First-principles data

* Ge DB backed by three O atoms near the Ge(001)/GeO2 interface, 3.7 Å into the amorphous GeO2 from interface 2, total charge 0, reaction: Ge• + H2O → Ge-OH + H: LC-ωPBE + transition-state theory with a kT/h prefactor (remark: one path at one site in one model; the released atom ends up bonded, not free; not checked against measurements) log10 k_−1 (k_−1 in s⁻¹, reverse step, ZPE-corrected) at 125 °C -6.5, log10 k_−1 (k_−1 in s⁻¹, reverse step, ZPE-corrected) at 400 °C 1.7
* oxygen vacancy (V_O) close to the interface between amorphous Al2O3 and amorphous SiO2, 5.2 Å into the amorphous Al2O3 from interface 1, total charge +2, reaction: H in the O vacancy + H on a nearby anion → the vacancy + H2: HSE06 + transition-state theory with a kT/h prefactor (remark: one path at one site in one model; the vacancy has moved by the end; an end point may not be fully relaxed; may include a change elsewhere in the stack; not checked against measurements) log10 k_−1 (k_−1 in s⁻¹, reverse step, ZPE-corrected) at 125 °C -3.5, log10 k_−1 (k_−1 in s⁻¹, reverse step, ZPE-corrected) at 400 °C 3.4
* Si DB with Si_2O backbonding near the HfSiO4/Si(001) interface, 0.7 Å into the Si from interface 1, the upper (001) face of Si against HfSiO4, total charge 0, reaction: among the atoms of Si• + HCl, a step that breaks O-Hf and O-H and forms Si-H and Si-Cl: r2SCAN+rVV10 + transition-state theory with a kT/h prefactor (remark: one path at one site in one model; a more direct path may be much lower; not checked against measurements) log10 k_−1 (k_−1 in s⁻¹, reverse step, ZPE-corrected) at 125 °C -1.9, log10 k_−1 (k_−1 in s⁻¹, reverse step, ZPE-corrected) at 400 °C 4.4
* a Si dangling bond (backed by three O) near the interface of SiO2 on Si0.75Ge0.25(110) strained to Si, 4.3 Å into the amorphous SiO2 from interface 2, total charge 0, reaction: Si• + H2S → Si-SH + H: r2SCAN+rVV10 + transition-state theory with a kT/h prefactor (remark: one path at one site in one model; the bonds that change differ from those named; an end point may not be fully relaxed; may include a change elsewhere in the stack; only one step of a longer route, starting from an intermediate; not checked against measurements) log10 k_−1 (k_−1 in s⁻¹, reverse step, ZPE-corrected) at 125 °C 7.4, log10 k_−1 (k_−1 in s⁻¹, reverse step, ZPE-corrected) at 400 °C 9.9
* Ge dangling bond bonded to two Si atoms and one Ge atom near the interface between SiO2 and fully relaxed Si0.25Ge0.75(001), 1.4 Å into the Si0.25Ge0.75 from interface 1, total charge 0, reaction: Ge• + NH3 → Ge-NH2 + H: r2SCAN + transition-state theory with a kT/h prefactor (remark: one path at one site in one model; the released atom ends up bonded, not free; an end point may not be fully relaxed; the products have a lower arrangement; not checked against measurements) log10 k_−1 (k_−1 in s⁻¹, reverse step, ZPE-corrected) at 125 °C 5.1, log10 k_−1 (k_−1 in s⁻¹, reverse step, ZPE-corrected) at 400 °C 8.5